First-principles data

We ran DFT-r2SCAN on the (151) surface of RuIr5 (Cmmm) and found that its work function is 5.25 eV.